According to HSE06 (VASP, on relaxed structures, test path: True), the O jump through the O-Si(IV)-O unit at site 75 (Si-O-Si bond angles 133° and 170°) in model G of amorphous SiO<sub>2</sub> subjected to a strain of +1.5% has a site energy difference (final site minus initial site) of -0.602 eV and an activation energy for migration of 1.73 eV.